formula, symmetry, case, method, remark, result, measured
RhMn, Pm-3m, -, HSE12s, -, density of states within about 0.2 eV of the Fermi level 0.310 states/eV per atom; spin polarisation near the Fermi level -45.68 %; largest spin moment on one atom 4.439 μB, "RhMn (tetragonal CuAu (L1_0) type, P4/mmm): ordered moment = 2.3 μB (for Mn, 77 K, neutron diffraction)"
La3AlO, Pm-3m, -, HSE, -, density of states within about 0.2 eV of the Fermi level 0.385 states/eV per atom, -
monoclinic Sn₂Si₃C₃, Pm, +0.5% (100) biaxial strain, HSE, -, "density of states within about 0.2 eV of the Fermi level 0.157 states/eV per atom; energy relative to the unstrained cell 0.492 meV/atom; mean in-plane stress, positive in tension 1.111 GPa", -
rhombohedral Nb₃W₄, R3m, -, HSE, -, density of states within about 0.2 eV of the Fermi level 0.457 states/eV per atom, -
tetragonal Cu₄Zn₅, I4/mmm, -, GGA-PBEsol, -, density of states within about 0.2 eV of the Fermi level 0.219 states/eV per atom, -
NbSi, Pnma, -, HSE, -, density of states within about 0.2 eV of the Fermi level 0.398 states/eV per atom, -
orthorhombic CdAuAgMgCa, C222₁, at the lattice parameters of CaMgAgAuZn, r2SCAN+SOC, -, density of states within about 0.2 eV of the Fermi level 0.448 states/eV per atom, -
tetragonal VW₂HfC₄, P4/mmm, -, HISS, -, density of states within about 0.2 eV of the Fermi level 0.321 states/eV per atom, -
half-Heusler CoNbSb, F-43m, on the lattice of CoZnSb, r²SCAN, "doubtful: the cells may be in different spin or electronic states, so their differences needn't come from the stated change", "density of states within about 0.2 eV of the Fermi level 1.034 states/eV per atom; mean Fermi velocity 2.112 10⁵ m/s; Drude plasma energy (mean over directions) 3.201 eV; resistivity times mean free path, ρλ (mean over directions) 12.15 10⁻¹⁶ Ω m²", -
tetragonal TaTiSb, I4/mmm, -, rev-vdW-DF2, -, density of states within about 0.2 eV of the Fermi level 0.629 states/eV per atom, -
tetragonal ZrSc₄Zn, P4/mmm, -, rMS-RPBEl, -, density of states within about 0.2 eV of the Fermi level 1.144 states/eV per atom, -
tetragonal NiWTi₂, P4/mmm, -, r²SCAN, -, density of states within about 0.2 eV of the Fermi level 0.853 states/eV per atom; mean Fermi velocity 3.540 10⁵ m/s, -
trigonal Al₂GaPSb₂, P3m1, at the lattice parameters of GaAl₂PAs₂, LDA, -, density of states within about 0.2 eV of the Fermi level 0.063 states/eV per atom, -
orthorhombic InAu₂Zr, Pmmm, -, LDA, -, density of states within about 0.2 eV of the Fermi level 0.591 states/eV per atom, -
cubic Cu₄AuHf, F4̄3m, pressure: 8 GPa, r²SCAN, -, density of states within about 0.2 eV of the Fermi level 0.492 states/eV per atom, -
MoRh2Zn, I4/mmm, on the lattice of TaRh2Zn, revTPSS, -, density of states within about 0.2 eV of the Fermi level 0.922 states/eV per atom; mean Fermi velocity 2.843 10⁵ m/s, -